{"formula": "ZrBi3", "sg": "P21/m", "xc": "r²SCAN+D4", "E_exfol [meV/Å²]": 27.0, "E_exf (no vdW term) [meV/Å²]": 13.7}